Calculated properties

compound & system & functional & remark & electric quadrupole interaction constant C_Q(⁶⁷Zn) [MHz] \\
\hline
amorphous Ga-Zn-O with Ga:Zn = 1:1 & Zn atom (bonded to 4 O at 1.95 to 2.01 Å) (the higher in coupling of 2 such), quenched, defect-free, sample ID 4 & LAK on r2SCAN geometries & such values missed their lab check; a learned potential made the glass & 19.6 \\